Computed values

- amorphous InGaZnO4 of low density (5.24 g/cm³), Ga atom (bonded to 4 O; 3.91 Å from the defect) at an O vacancy holding two H (charge 0; as two H on metals; the missing O was bonded to 2 In and 1 Ga; nearest metals Ga at 1.8 Å, In at 2.3 Å, In at 2.4 Å, Ga at 3.2 Å and Ga at 3.4 Å): r²SCAN (remark: not checked against measurements; a learned potential made the glass; with the core hole its sign may differ) initial-state Ga 1s core-level shift (CLS) from the mean Ga binding energy in the defect-free film 0.39 eV, initial-state gallium 1s core-electron binding energy minus that of the same atom without the defect 0.03 eV